Computed values

compound  symmetry  theory  elastic constant C44 [GPa]  Poisson's ratio ν_H in the Hill approximation  longitudinal wave speed c_L in a polycrystal [km s⁻¹]  transverse acoustic velocity v_T in polycrystalline form [km s⁻¹]  θ_D from elastic constants [K]
AgGa2PSe2  I-4m2, #119  PET-MAD-S 1.6 (machine-learned potential)  24.27  0.323  4.215  2.155  251.9
CdHg2S2Se  R3m, #160  PBEsol  12.85  0.375  3.344  1.493  168.8
CuIn3Sb2Te2  P-4m2, #115  PBEsol  26.65  0.311  3.522  1.845  193.3
YCuP2  I-4m2, #119  SevenNet-0 (machine-learned potential)  36.68  0.319  5.630  2.904  370.0